Simulation summary

Mg3ZnSi2O8 (Cm), +1% uniaxial strain parallel to [001] by DFT (LDA) => computed smallest direct gap 3.768 eV
In2GaP3 (I-4m2), -2.25% biaxial strain in the (001) plane, other dimensions held by DFT-PBEsol => energy relative to the unstrained cell 12.71 meV/atom, mean in-plane stress, positive in tension -3.955 GPa
Nb2VCN2 (Amm2) by PBEsol+DMFT => largest lasting moment of a d shell in the paramagnet 0.189 μB, largest instantaneous moment of a d shell 1.707 μB, mass enhancement of the quasiparticles 1.192
CdHOF (Pmn2_1) by HSE06+BSE => binding energy of the lowest direct exciton 0.640 eV, energy of the lowest bright exciton 3.144 eV, refractive index at 589 nm with excitons 1.769
CsKH4N2 (Pm) by AFQMC => cohesive energy 2.972 eV/atom
hcp Ru (P63/mmc) by DFT (LDA) => density of states within about 0.4 eV of the Fermi level 0.781 states/eV per atom
HfZr3Ga4 (Cm) by PET-OMAD-S (machine-learned potential) => energy of formation -0.7 eV/atom
Ga2Al2Te3SSe2 (P1) by DFT (LDA) (remark: doubtful: it includes the strain energy of another functional's geometry) => energy of mixing from GaAlS2Se and GaAlTe2Se in the Cm structure 14.00 meV/atom
CsCl-type FeSi, +1% (001) biaxial strain by DFT (LDA) => density of states within about 0.2 eV of the Fermi level 0.378 states/eV per atom, energy relative to the unstrained cell 3.515 meV/atom, mean in-plane stress, positive in tension 5.488 GPa
GaAlAs2 (Pmc21) by SCAN (remark: doubtful: it includes the strain energy of another functional's geometry) => energy of formation -0.5 eV/atom
BeZnGe2N4 (I-4) by DFT-PBEsol (remark: without LO-TO splitting) => top optical phonon 746 cm-1
YIn2GaN4 (P3m1) by rev-vdW-DF2 => mean electron mass 0.11 m_e